orthorhombic ordered Si0.1Ge0.9 (space group Imm2) was studied in DFT (PBEsol), where its volume per atom equals 22.7 Å³/atom.